Calculations on YSc3B8 [P6/mmm] with rSCAN (remark: doubtful: it includes the strain energy of another functional's geometry) yield an energy relative to the composition-weighted average of YB$_{2}$ and ScB$_{2}$ in their P6/mmm forms of 23.57 meV/atom.